First-principles data

elpasolite Rb<sub>2</sub>KScF<sub>6</sub> (space group No. 225) | HSE | theoretical smallest direct gap: 8.53 eV | calculated density: 3.25 g/cm³ | energy relative to competing phases: 11 meV per atom